Calculated properties

1. NiCs$_2$Sb$_2$ in Cmcm: r²SCAN r2SCAN electronic dielectric constant 8.31